At the DFT-PBE level, the (001) surface of orthorhombic TiNiSi in Pnma (10.5 Å film) shows an electron work function of 3.9 eV.
According to DFT-PBEsol, trigonal ZnSiN<sub>2</sub> in P3m1 has a single-crystal elastic constant C13 of 91.30 GPa, a single-crystal elastic constant C33 of 401.7 GPa and a single-crystal elastic constant C44 of 73.33 GPa.
At the DFT-PBE level, a (10-10) slab of hexagonal In<sub>2</sub>Bi in P6<sub>3</sub>/mmc (9.5 Å film) (remark: doubtful) shows an electronic DOS in a window of about ±0.2 eV centered on the Fermi energy of 0.551 states/eV per atom.
According to PBE+D3(BJ), a (11-20) slab of CuPt-ordered In<sub>0.5</sub>Ga<sub>0.5</sub>Sb (8.9 Å film) has a valence band maximum below the vacuum level of 4.6 eV.
According to LDA+U, an ultrathin sheet of rhombohedral ordered Ge<sub>0.5</sub>Si<sub>0.5</sub>CrTe<sub>3</sub> in R3 (4 layers) has a max. atomic spin moment m<sub>s</sub> of 3.485 μ_B.
At the MACE-MPA-0 (machine-learned potential) level, the (010) surface of LiTaO3 in Cmcm (3.8 Å film) shows a γ<sub>surf</sub> of 2.8 J m-2.
At the DFT-PBEsol level, the (10-10) surface of wurtzite CdTe in P63mc (4.0 Å film) shows a valence band maximum below the vacuum level of 5.3 eV. When CdTe (F-43m) is measured, the ionisation energy is 5.9 eV (photoemission threshold).
At the DFT-PBE level, rock-salt ZrN in Fm-3m shows an electronic DOS in a window of about ±0.4 eV centered on the Fermi energy of 0.308 states/eV per atom.
According to DFT-PBEsol, the (010) surface of Ga3AlN4 in Cm (7.9 Å film) has an E<sub>vac</sub> − E<sub>CBM</sub> of 3.9 eV.
At the HSE06@PBE level, the (11-20) surface of Zn2SSe in P3m1 (7.7 Å film) shows an E<sub>vac</sub> − E<sub>CBM</sub> of 3.1 eV.
According to vdW-DF2, a (0 0 1) slab of monoclinic In<sub>2</sub>O<sub>3</sub> in C2/m (13.2 Å film) has a calculated band gap of 0.7 eV. Measurements on bulk In2O3 (cubic bixbyite, Ia-3) find an optical gap of 3.75 eV.
According to DFT-PBEsol, a slab model of the (110) surface of LaAu<sub>2</sub> (about 8 Å thick, with In for the outermost Au) has an electronic DOS in a window of about ±0.2 eV centered on the Fermi energy of 0.953 states/eV per atom.
According to DFT-r2SCAN, L12 FeNi<sub>3</sub> has an electronic DOS in a window of about ±0.4 eV centered on the Fermi energy of 0.543 states/eV per atom, a spin polarization ratio near the Fermi energy of -53.75 % and a max. atomic spin moment m<sub>s</sub> of 3.303 μ_B. In the lab, it shows an ordered moment of 2.97 μB (Cu3Au type (L1_2), for Fe, 298 K, neutron diffraction and magnetization).
At the DFT-PBE level, the point defect Zn<sub>Al</sub> in trigonal GaAlNAs in P3m1 (25% Zn) shows an electronic DOS in a window of about ±0.4 eV centered on the Fermi energy of 0.108 states/eV per atom.
According to DFT-PBEsol, the neutral point defect Mo<sub>Si</sub> (site 7 of 7) in rhombohedral MoCoNi<sub>3</sub>Si<sub>7</sub> in R3m (36-atom cell, from the pure elements) has an E<sub>f</sub> of 1.3 eV.
At the DFT-r2SCAN level, trigonal CoPdNi in P3m1 shows an electronic DOS in a window of about ±0.2 eV centered on the Fermi energy of 1.066 states/eV per atom, a Fermi velocity averaged over the Fermi surface of 3.338 10⁵ m/s, a spin polarization ratio near the Fermi energy of -72.27 % and a max. atomic spin moment m<sub>s</sub> of 2.079 μ_B.